{"compound": "a Si dangling bond (backed by three N) with Al in place of the Si near the interface of SiO2 on Si3N4", "system": "2.0 Å into the amorphous Si3N4 from interface 1", "method": "DFT-HSE06", "remark": "one site in one model; this method missed its lab check", "thermodynamic transition level ε(0/-1) relative to the valence band maximum of amorphous Si3N4 [eV]": 3.20}